Calculated properties

1. hexagonal vanadium aluminum carbide in No. 194, MAX-phase structure, in shear on (10-10) along [-12-10], other stresses relaxed: RPBE shear force per unit deformed area at 1.4% shear strain 1.77 GPa, shear force per unit deformed area at 3.5% shear strain 4.34 GPa, shear force per unit deformed area at 7% shear strain 8.34 GPa, shear force per unit deformed area at 10.5% shear strain 12.2 GPa, shear force per unit deformed area at 14% shear strain 15.8 GPa, shear force per unit deformed area at 17.5% shear strain 18.9 GPa
2. gaseous Co(CF3)(CO)3, name: tricarbonyl(trifluoromethyl)cobalt: G0W0@ωB97X-D3(BJ)//ωB97X-D3(BJ) (remark: not checked against measurements; a ground state's spin is unsure) binding energy of the occupied level numbered 13 from the HOMO, degenerate sets counted once 18.4 eV, binding energy of the occupied level numbered 14 from the HOMO, degenerate sets counted once 19.0 eV, binding energy of the occupied level numbered 15 from the HOMO, degenerate sets counted once 19.8 eV, binding energy of the occupied level numbered 16 from the HOMO, degenerate sets counted once 20.4 eV, binding energy of the occupied level numbered 17 from the HOMO, degenerate sets counted once 22.3 eV, binding energy of the occupied level numbered 18 from the HOMO, degenerate sets counted once 35.9 eV
3. reaction HfH(NH2)(Cp)* → Hf(NH2)(Cp)* + H* on Hf/N-terminated HfN(100): RPBE//rev-vdW-DF2 transition-state energy relative to the adsorbed reactant 1.01 eV
4. zircon-type hafnium orthosilicate, Y_Hf–F_O, charge -1, spin 1/2, about Cs symmetry, nucleus: Si with 4 O at 1.64 to 1.68 Å, 2.89 Å from the atom with the most spin: r²SCAN on HSE06 geometries (remark: this charge is never the stable one) Voronoi atomic spin population ρ 0.113 electrons
5. single Pb atom on free-standing monolayer 1H-MoTe2 with one Te of the top layer substituted by O, where it lands from above: r²SCAN+rVV10 (remark: this method missed its lab check) height above the mid-plane of the sheet 3.17 Å
6. hydrogenated amorphous silicon carbide (a-SiC:H, 42 at.% H, Si40C44H60 cell), reaction Si-Si + CH3OH → Si-OCH3 + H-Si of one molecule with one Si-Si bond, lowest found in a search over such bonds: r²SCAN on r²SCAN+rVV10 geometries (remark: barely checked against measurements; the glass is a bond-switching model; probably about 0.2 eV too low, to judge by coupled cluster on molecules) energy of the activated complex relative to the free gas and the bare glass 1.58 eV
7. Si(100)-(2×1), with one Cl on each dimer atom, etch step (*Si)2(*SiCl)Si• + Cl2(g) → (*Si)2(*SiCl)SiCl + Cl(g) (the dangling bond taking Cl from Cl2), 1.18 nm² cell: HSE06-D3(BJ)//r²SCAN+rVV10 (remark: its k-points omit Γ, so the gap may be too wide) calculated Eg of the thin slab before reaction, surface states included 1.48 eV, energy of the highest occupied state of the initial slab, referenced to vacuum -6.32 eV, E_LUMO (slab, before reaction, vs. vacuum) -4.84 eV, calculated thin-slab band gap including surface states after the reaction step and removal of any gaseous product 1.95 eV, position of the slab's highest occupied electronic level after the step and loss of any gaseous product (vacuum level set to zero) -6.55 eV, E_LUMO of the reacted slab (E_vac = 0, any gas product removed) -4.59 eV
8. reactant complex of the gas-phase abstraction Ru(PhEt)(chd) + F → Ru(cyclo[C(CHCH3)CHCHCHCHCH])(chd) + HF, doublet; PhEt: ethylbenzene, chd: 1,3-cyclohexadiene: PW6B95-D3(BJ)//ωB97X-D3(BJ) (remark: not checked against measurements) relative enthalpy at 298 K (vs. separated reactants) -238.9 kJ/mol
9. wet-etch step in which HCl in water breaks the Sc-N bond of the ScN cluster model Sc(OH)2(H2O)-NHSc(OH)2(H2O), 3 further explicit waters, etchant at 1 mol/L, its parts already together, a path on which the metal first binds the new group: PBE0-D3(BJ)/SMD//B3LYP-D4 (remark: this method missed its lab check; the change with temperature is unreliable; the metal has fewer neighbors than in many solids, so may react far more easily than its film; the metal may hold too few waters; ωB97M-V's barriers on metals are below measured ones; forms with a further bridge, which can be much lower, were left out) log10 of the Eyring rate constant per bond (s⁻¹) at 80 °C and 1 M preassociated etchant 3.4
10. rhombohedral perovskite LAO, Ca_La center, net spin 2 μB at charge +1 and 1 μB at charge 0: HISS (remark: such values missed their lab check) ħΩ (charge +1, +1/0 configuration coordinate) 30 meV, Franck–Condon relaxation energy in charge state 0 after a vertical transition from charge state +1 1.37 eV, Huang–Rhys factor for lattice relaxation after the charge-state change +1 → 0, evaluated in charge state 0 35, ħΩ (charge 0, +1/0 configuration coordinate) 34 meV, spectral width of the emission at T = 0 K (e⁻ capture, initial q = +1) 0.59 eV
11. threefold-coordinated Si atom bonded to two O and one Si near the interface of SiO2 on Si0.75Ge0.25(110) strained to the in-plane lattice constant of Si, 1.4 Å into the amorphous SiO2 from interface 1, total charge 0, reaction: Si-H + HCl → Si-Cl + H2: r²SCAN + transition-state theory with a kT/h prefactor (remark: one path at one site in one model; the products have a lower arrangement; not checked against measurements) log10 of the ZPE-corrected reverse rate constant in s⁻¹ at 125 °C -7.3, log10 of the ZPE-corrected reverse rate constant in s⁻¹ at 400 °C 1.2
12. a shorted capacitor of polar (Pca21) HfO2 (001) between Ti-ended TiN(111) electrodes, 8 cation planes thick, rock-salt TiN strained to fit the film, abrupt single-domain model, polarization counted from cubic fluorite, with 1 O removed for each outermost cation at its top interface, polarized toward the top interface, at the interface that the polarization points away from: r²SCAN+rVV10 (remark: not checked against measurements) density of atomic contacts across the interface between film-side O and electrode-side Ti 22.9 per nm², minimum distance between O in the film and Ti in the electrode 2.06 Å, interatomic distance averaged over O(film)···Ti(electrode) contacts 2.16 Å, density of atomic contacts across the interface between film-side Hf and electrode-side Ti 28.0 per nm², minimum distance between Hf in the film and Ti in the electrode 2.90 Å, interatomic distance averaged over Hf(film)···Ti(electrode) contacts 3.44 Å
13. amorphous In-Ga-Zn oxide (In:Ga:Zn = 2:1:2), O atom (of those within 4 Å) whose 1s level changes most at an O vacancy (charge +2): r²SCAN (remark: such values missed their lab check; a learned potential made the glass; some sites include a lasting rearrangement of the glass) mean absolute ¹⁷O NQCC (C_Q) for the 3 sites with a first coordination shell of 2 In and 2 Zn 3.00 MHz, mean absolute ¹⁷O NQCC (C_Q) for the 3 sites with a first coordination shell of 3 In and 1 Zn 2.10 MHz, size of the quadrupole coupling C_Q of ¹⁷O, mean over the 4 sites where it's bonded to 1 In, 1 Ga and 1 Zn 5.20 MHz
14. clean hexagonal La2O3(0001), O atom (bonded to C, and to 3 La of the surface) of intact adsorbed Mo(CO)6, coverage 0.83 per nm²: r²SCAN ΔSCF on r²SCAN+rVV10 geometries (remark: its lab check passed, but had no case like this; a bond of the surface opens; a little less sure, as it converged slowly) O 1s core ionization energy (relative to the vacuum level of the surface with no adsorbate, calibrated using one experimental peak) 535.61 eV
15. GaAs(110) fully covered with Ga–OH and As–H groups (one adsorbate per top-layer Ga or As), band of the bend of OH bonded to Ga (the higher in wavenumber of 2 such; 2 modes per cell) at the reacting site after the step O-H* + MoO2Cl2 → O-MoO2Cl* + HCl, 1.4 nm² cell: r²SCAN+rVV10 (remark: the product may have lower forms) harmonic freq. (intensity-weighted avg.) 940 cm-1, harmonic wavenumber ν̃ of the deuterated analogue (D instead of H) 693 cm-1
16. amorphous In-Ga-Zn oxide (In:Ga:Zn = 1:1:4), O vacancy holding one H (charge -1; with two electrons trapped on metals): r²SCAN (remark: not checked against measurements; a learned potential made the glass; without the cell's charged background, about 0.2 eV higher per unit of positive charge; with the core hole its sign may differ; most sites may ionize in a larger cell; some sites include a lasting rearrangement of the glass; most sites are probably less stable than at charge +1) defect-induced change in the average initial-state 1s binding energy of the same oxygen atoms within 4 Å of the defect (mean across 22 sites) -0.08 eV, initial-state chemical shift of the O 1s binding energy (average for neighbouring O atoms up to 4 Å from the defect, relative to their own defect-free values, lower end of the range over 22 sites) -0.18 eV, initial-state O 1s core-electron binding energy shift (ΔCEBE) from the same atoms in the defect-free host, averaged over O within 4 Å of the defect, maximum of 22 sites sampled 0.13 eV
17. fully NH-covered TiN(111), with NH on the N sites that continue the bulk lattice, N atom (in C4H12NSi; bonded to 2 C and Si) of the adsorbed product of the step N-H* + SiH2(NEt2)2 → N-SiH2(NEt2)* + HNEt2, coverage 1.08 per nm²: r²SCAN on r²SCAN+rVV10 geometries (remark: an idealized termination; the product may have lower forms) atoms-in-molecules (AIM) charge on N in the ground state -1.53 e
18. gaseous NO, name: nitric oxide: binary-encounter-Bethe (BEB) theory on G0W0 levels//ωB97X-D3(BJ) (remark: not checked against measurements) Maxwell-averaged electron ionisation rate coefficient ⟨σv⟩ at Te = 2 eV 4.4e-17 m³/s, Maxwell-averaged electron ionisation rate coefficient ⟨σv⟩ at Te = 3 eV 3.4e-16 m³/s, Maxwell-averaged electron ionisation rate coefficient ⟨σv⟩ at Te = 5 eV 2.3e-15 m³/s, Maxwell-averaged electron ionisation rate coefficient ⟨σv⟩ at Te = 10 eV 1.4e-14 m³/s
19. 2H-molybdenum disulphide in No. 194, Se_S–F_S, 2H polytype, at the measured lattice, charge +1, atom: Mo with 1 F at 2.21 Å, 4 S at 2.38 to 2.39 Å and 1 Se at 2.51 Å, 2.2 Å from the defect: r²SCAN QTAIM atomic charge of Mo in the ground state 1.27 e, Mo Bader charge variation ΔQ with respect to the perfect lattice 0.01 e
20. step ZrBr* → Zr* + Br* on ZrSi2(021) (Si termination, axes c < a < b): optB88-vdW//rev-vdW-DF2 (remark: the same calculation in rev-vdW-DF2 missed its lab check) transition-state energy relative to the adsorbed reactant 1.17 eV
21. α-cristobalite SiO2(101) at a hydroxyl coverage of 4.9 nm⁻² (one OH per silanol Si), reaction O-SnBr3* + NH3 → O-SnBr2(NH2)* + HBr (co-reactant's ligand exchange; following O-H* + SnBr4 → O-SnBr3* + HBr; the grafted Sn is bonded to one O of the surface), 1.63 nm² cell: transition-state theory on HSE06-D3(BJ)//r²SCAN+rVV10 with a CCSD(T) cluster correction (remark: r2SCAN+rVV10 missed its lab check on barriers; the products lie above the transition state) log10 of the rate constant (s⁻¹) for reaction from the adsorbed state at 400 °C 2.2
22. gas-phase protolysis MoHCp(CO)3 + N2H4 → MoH(NH2NH)(CO)3 + CpH: ωB97M-V//ωB97X-D3(BJ) (remark: this method missed its lab check on activation energies; the saddle lies below the separated products) enthalpy of activation at 298 K (singlet pathway, from separated reactants) 142.1 kJ/mol
23. gallium(III) nitride, F_i–Fe_Ga, net spin 3 μB at charge +1 and 4 μB at charge 0, in a metastable form at charge 0: HISS (remark: the same atoms are lower as another defect; may be a broken-symmetry spin state; the pair isn't bound at some charges) configuration coordinate displacement ΔQ for the +1/0 transition 2.26 amu^½ Å, maximum atomic displacement between charge states +1 and 0 0.31 Å
24. amorphous In2O3, O atom (bonded to 3 In at 2.07 to 2.20 Å), defect-free, quenched sample 7: LAK on r²SCAN geometries (remark: such values missed their lab check; a learned potential made the glass) ¹⁷O quadrupolar coupling constant C_Q 3.38 MHz